c-In2O3, Os at the In position, charge +1, spin 1, on the In site with 6 O at a mean 2.18 Å, about Ci symmetry, nucleus: Os with 6 O at 1.99 to 2.05 Å, part of the defect and with the most spin | DD-PBE0 on HSE06 geometries (remark: transition-metal guests' couplings missed their lab check; the orbital term is left out, and may be large; the isotropic part lacks core polarization) | b(¹⁸⁹Os) (with A∥ = a + 2b) 40.2 MHz
tungsten silicide (WSi2) (I4/mmm), Nb diffusing interstitially | RPBE on r2SCAN geometries (remark: not checked against measurements) | activation energy for migration within the (001) plane 1.89 eV | upper-bound activation energy for migration in three dimensions 3.56 eV | ΔE (true interstitial − most stable form, on a host atom's site) 0.61 eV | direct interstitial hopping barrier (no intermediate substitutional configuration) 1.36 eV
(2×1) dimer reconstruction of silicon (100) bearing one chemisorbed hydrogen atom on each dimer atom, reaction Si-H* + Ge(OEt)4 → Si-Ge(OEt)3* + EtOH (ligand exchange on a hydrogen-ended surface), 1.18 nm² supercell | transition-state theory on HSE06-D3(BJ)//r2SCAN+rVV10 with a ωB97M-V cluster correction (remark: not checked against measurements; crowded by its periodic images) | log_10 k(100 °C) for barrier crossing by the adsorbed reactant (k in s⁻¹) -9.6 | log_10 k(200 °C) for barrier crossing by the adsorbed reactant (k in s⁻¹) -4.8 | log_10 k(300 °C) for barrier crossing by the adsorbed reactant (k in s⁻¹) -1.7 | log_10 k(400 °C) for barrier crossing by the adsorbed reactant (k in s⁻¹) 0.4
interstitial hydrogen near the interface between amorphous La2O3 and the underlying amorphous SiO2, 4.0 Å from interface 1 in a-La2O3, coordinated by 1 La and 1 O in the +1 charge state and by 3 La in the -1 charge state | TASK (remark: one site in one model; a metastable level in HSE06; the H stays a proton, with its electrons on the stack's own atoms; a charge may be bound only by the small cell; the same calculation in HSE06 missed its lab check) | +1/0 CTL referenced to the VBM of amorphous La2O3 3.83 eV